Simulation summary

Crystal & Space group & System & Theory & Remark & Result \\
\hline
zinc-blende ZnS & F-43m, No. 216 & sulfur vacancy complexed with a chlorine atom occupying a sulfur lattice site, charge +1, atom: S with 4 Zn at 2.26 to 2.36 Å, 3.8 Å from the defect & PBEsol ΔSCF on r2SCAN geometries & such values missed their lab check, which had only other elements & binding-energy shift of the S 2p photoemission peak from its position in the defect-free material 0.41 eV \\
single-layer WS2 with an amorphous HfO2 overlayer & - & S atom (bonded to 3 W at 2.36 to 2.37 Å; 3.2 Å from the defect's centre; 1.4 Å into the monolayer WS2 from the other interface) at an S vacancy (charge 0; 1.5 Å into the monolayer WS2 from the interface) in a stack & HSE06 ΔSCF on HSE06+D3(BJ) geometries & atoms' shifts narrowly missed their lab check; one small model of the interface & S 2p core-level shift (CLS) referenced to the same atom in the defect-free cell -0.10 eV \\
zinc-blende GaAs & - & silicon atom occupying an arsenic lattice site complexed with a sulfur atom occupying an arsenic lattice site, charge 0, atom: S with 4 Ga at 2.46 to 2.54 Å, part of the defect & HSE06 ΔSCF on r2SCAN geometries & such values missed their lab check, which had only other elements; one k-point can split like atoms by about 0.3 eV & S 2p BE shift referenced to the sulfur-on-arsenic defect with charge +1 -0.28 eV \\
4H-SiC & P63mc & S on C's site next to S on C's site, 4H polytype, charge 0, on the C site with 4 Si at 1.89 Å and the C site with 4 Si at 1.88 to 1.90 Å, atom: S with 4 Si at 2.12 to 2.43 Å, part of the defect & HSE06 ΔSCF on r2SCAN geometries & such values missed their lab check, which had only other elements & S 2p BE shift referenced to the sulfur-on-carbon defect with charge +2 -1.54 eV \\
baddeleyite-type HfO2 & - & yttrium atom occupying a hafnium lattice site complexed with a sulfur atom occupying an oxygen lattice site, charge +3, on the O site with 3 Hf at 2.04 to 2.14 Å, atom: S with 3 O at 1.64 to 2.02 Å, 3 Hf at 2.52 to 3.03 Å and 1 Y at 3.09 Å, part of the defect & PBEsol ΔSCF on r2SCAN geometries & such values missed their lab check, which had only other elements & S 2p BE shift referenced to the sulfur-on-oxygen defect with charge 0 5.37 eV \\
diamond (C) & - & sulfur-vacancy complex, charge 0, atom: S with 6 C at 1.95 Å, part of the defect & HSE06 ΔSCF on r2SCAN geometries & such values missed their lab check, which had only other elements; one k-point can split like atoms by about 0.3 eV & S 2p BE shift referenced to the sulfur-on-carbon defect with charge +2 -3.57 eV \\